DFT results

According to PET-OMat-S (machine-learned potential), WFe₅Al₄ in No. 123 has a GH of 93.48 GPa, a VRH-averaged elastic modulus E of 239.1 GPa, a c11 of 258.6 GPa, a c12 of 136.3 GPa, a c13 of 141.7 GPa and a c33 of 265.7 GPa.
According to PET-OMAD-S (machine-learned potential), Sc₄CS₃ in No. 65 has a GH of 74.04 GPa, a VRH-averaged elastic modulus E of 180.6 GPa, a Poisson's ratio (Voigt–Reuss–Hill average) of 0.220, a longitudinal sound velocity vl (polycrystalline) of 7.414 km s⁻¹, an aggregate shear-wave velocity VS of 4.445 km s⁻¹ and a Debye temperature from elastic constants of 581.6 K.
At the MACE-MPA-0 (machine-learned potential) level, IrNi7GeSi7 in Pm shows a GH of 70.33 GPa, a VRH-averaged elastic modulus E of 184.3 GPa and a Poisson's ratio (Voigt–Reuss–Hill average) of 0.310.
At the PET-OMAD-S (machine-learned potential) level, PbHgSn2Se4 in Cccm shows a GH of 16.69 GPa, a VRH-averaged elastic modulus E of 45.62 GPa, an ω_max(Γ) of the simulation cell of 148.0 cm^-1, a Poisson's ratio (Voigt–Reuss–Hill average) of 0.367, a longitudinal sound velocity vl (polycrystalline) of 3.207 km s⁻¹ and an aggregate shear-wave velocity VS of 1.472 km s⁻¹.
According to PET-MAD-S 1.6 (machine-learned potential), Ir₅Pt in No. 123 has a GH of 161.2 GPa, a VRH-averaged elastic modulus E of 403.8 GPa, a c11 of 500.3 GPa, a c12 of 136.1 GPa, a c13 of 180.1 GPa and a c33 of 449.1 GPa.
According to DFT (PBEsol), ordered PbSe₀.₂₅S₀.₇₅ in No. 65 has a GH of 32.38 GPa, a VRH-averaged elastic modulus E of 82.03 GPa, a Poisson's ratio (Voigt–Reuss–Hill average) of 0.266, a longitudinal sound velocity vl (polycrystalline) of 3.584 km s⁻¹, an aggregate shear-wave velocity VS of 2.022 km s⁻¹ and a Debye temperature from elastic constants of 225.2 K.
According to DFT (PBEsol), CdGa₄O₇ in No. 15 has a GH of 35.55 GPa, a VRH-averaged elastic modulus E of 97.07 GPa and a Poisson's ratio (Voigt–Reuss–Hill average) of 0.365.
At the MACE-MPA-0 (machine-learned potential) level, YSO in Cmce shows a GH of 50.41 GPa, a VRH-averaged elastic modulus E of 129.2 GPa, a Poisson's ratio (Voigt–Reuss–Hill average) of 0.281, a longitudinal sound velocity vl (polycrystalline) of 6.129 km s⁻¹, an aggregate shear-wave velocity VS of 3.382 km s⁻¹ and a Debye temperature from elastic constants of 434.7 K.
At the PET-OMat-S (machine-learned potential) level, IrNi₄ in No. 87 shows a GH of 98.21 GPa, a VRH-averaged elastic modulus E of 256.6 GPa, a c11 of 323.4 GPa, a c12 of 158.0 GPa, a c13 of 180.5 GPa and a c33 of 304.4 GPa.
According to MACE-MPA-0 (machine-learned potential), ordered Ba₀.₅Sr₀.₅PdP in No. 164 has a GH of 29.12 GPa, a VRH-averaged elastic modulus E of 76.83 GPa, a c11 of 127.7 GPa, a c12 of 68.90 GPa, a c13 of 41.91 GPa and a c33 of 93.50 GPa.
At the DFT (PBEsol) level, AgInZrTe₃ in No. 11 shows a GH of 19.04 GPa, a VRH-averaged elastic modulus E of 47.84 GPa, a Poisson's ratio (Voigt–Reuss–Hill average) of 0.256, a longitudinal sound velocity vl (polycrystalline) of 2.904 km s⁻¹, an aggregate shear-wave velocity VS of 1.662 km s⁻¹ and a Debye temperature from elastic constants of 181.1 K.
According to PET-OMat-S (machine-learned potential), Ni4CuAuAl10 in C2 has a GH of 51.12 GPa, a VRH-averaged elastic modulus E of 134.5 GPa, an ω_max(Γ) of the simulation cell of 416.4 cm^-1, an energy relative to the composition-weighted average of Ni₂CuAl₅ and Ni₂AuAl₅ in their P2 forms of -0.716 meV per atom, a Poisson's ratio (Voigt–Reuss–Hill average) of 0.316 and a longitudinal sound velocity vl (polycrystalline) of 5.764 km s⁻¹.